Task: estimate the r²SCAN result for MgZnCd4O6 (space group Cm, monoclinic) (remark: doubtful: it includes the strain energy of another functional's geometry).
Answer: formation energy referenced to the Cm phases of MgZn5O6 and MgCd5O6 3.571 meV per atom